First-principles data

With vdW-DF-cx, we obtain for tetragonal PbSnTe2 (P4/mmm) (+2.4% uniaxial strain along [001]) a ΔE vs. the undeformed cell of 6.745 meV per atom and a uniaxial stress (tension positive) of 2.608 GPa.